First-principles data

At the r2SCAN+rVV10 level, a (010)-oriented surface of ZrNiGe in Pnma (5.8 Å slab) shows an average DOS within approximately ±0.2 eV of the Fermi level of 0.912 states/eV per atom. According to PBEsol, a (110)-oriented surface of Y₂ZnIn in Fm3̄m (12.8 Å slab) (remark: doubtful) has an average DOS within approximately ±0.2 eV of the Fermi level of 1.009 states/eV per atom. According to HSE06, a (001)-oriented surface of CaAuAl₂ in Cmcm (14.0 Å slab) has an average DOS within approximately ±0.2 eV of the Fermi level of 0.469 states/eV per atom. At the OFR2 level, Sr₂AgZn in P4/mmm shows an average DOS within approximately ±0.2 eV of the Fermi level of 0.835 states/eV per atom and a Fermi velocity averaged over the Fermi surface of 4.716 10⁵ m/s. At the TASK level, AgSn2Bi in P21/m shows an average DOS within approximately ±0.2 eV of the Fermi level of 0.394 states/eV per atom. According to r²SCAN, a (110) film of ScAuZnAl (about 9 Å thick, with Hg for the outermost Zn) has an average DOS within approximately ±0.2 eV of the Fermi level of 0.361 states/eV per atom. According to PBEsol, the (100) surface of In5Sn6 in C2/m (9.1 Å film) (remark: doubtful) has an average DOS within approximately ±0.2 eV of the Fermi level of 0.448 states/eV per atom. At the PBEsol level, a (110)-oriented surface of VMnRuZn in F4̄3m (4.2 Å slab) (remark: doubtful) shows an average DOS within approximately ±0.2 eV of the Fermi level of 0.778 states/eV per atom, a near-E_F spin polarization of -35.58 % and a largest on-site spin moment of 2.973 μ_B. According to PBEsol, the (10-10) surface of Hf6PtSe2 in P-62m (19.2 Å film) has an average DOS within approximately ±0.2 eV of the Fermi level of 0.733 states/eV per atom. At the PBEsol level, the (10-11) surface of AlB2-type TaB2 in P6/mmm (12.4 Å film) shows an average DOS within approximately ±0.2 eV of the Fermi level of 0.236 states/eV per atom. According to HSE06, a (100)-oriented surface of LaRhNiP₂ in P4/nmm (8.1 Å slab) has an average DOS within approximately ±0.2 eV of the Fermi level of 0.270 states/eV per atom. At the PBEsol level, a (100)-oriented surface of CrRu₂ in C2/m (13.9 Å slab) shows an average DOS within approximately ±0.2 eV of the Fermi level of 1.126 states/eV per atom. According to LDA, a two-dimensional (2D) nanosheet of TiSn₂S₂Se₄ in C2/m (2 ML) has an average DOS within approximately ±0.2 eV of the Fermi level of 0.211 states/eV per atom. According to r²SCAN, RhCu3 in I4/mmm has an average DOS within approximately ±0.2 eV of the Fermi level of 0.598 states/eV per atom and a Fermi velocity averaged over the Fermi surface of 2.305 10⁵ m/s. At the PBEsol level, MnCu2Ga in Fm-3m shows an average DOS within approximately ±0.2 eV of the Fermi level of 0.331 states/eV per atom, a Fermi velocity averaged over the Fermi surface of 7.416 10⁵ m/s, a near-E_F spin polarization of 1.63 %, a G_H of 34.63 GPa, a Hill-averaged Young's modulus of 96.10 GPa and an elastic stiffness coefficient c11 of 145.8 GPa. According to HSE06, NiNbP₂ in P6₃/mmc has an average DOS within approximately ±0.2 eV of the Fermi level of 0.313 states/eV per atom.